Computed values

- orthorhombic BaS3Sn (Pnma, No. 62), temperature: 900, bands: hse06, carriers: holes, doping: 19: perturbation theory (r2SCAN) electronic permittivity, as AMSET was given it 6.7
- rhombohedral In6O12Te (R-3, No. 148), temperature: 900, bands: hse06, carriers: electrons, doping: 19: perturbation theory (r2SCAN) electronic permittivity, as AMSET was given it 4.3
- CuAgP4 (P21/c), temperature: 600, bands: hse06, carriers: holes, doping: 19: perturbation theory (r2SCAN) electronic permittivity, as AMSET was given it 14.0
- rhombohedral BaLi4Se3 (R-3m, No. 166), temperature: 300, bands: hse06, carriers: holes, doping: 19: perturbation theory (r2SCAN) electronic permittivity, as AMSET was given it 4.4
- triclinic As3Hg4P5 (P1, No. 1): perturbation theory (r2SCAN) electronic permittivity, as AMSET was given it 13.9
- monoclinic SiTe2 (P2_1/c, No. 14), temperature: 900, bands: hse06, carriers: electrons, doping: 19: perturbation theory (r2SCAN) electronic permittivity, as AMSET was given it 6.8
- orthorhombic Cd4STe3 (Pmm2, No. 25): perturbation theory (r2SCAN) electronic permittivity, as AMSET was given it 7.1
- Pb2P2Se6 (R-3), temperature: 600, bands: hse06, carriers: holes, doping: 19: perturbation theory (r2SCAN) electronic permittivity, as AMSET was given it 7.7